Calculated properties

1. Nb4W intermetallic (P-1, #2): DFT (PBEsol) volume 17.1 Å³ per atom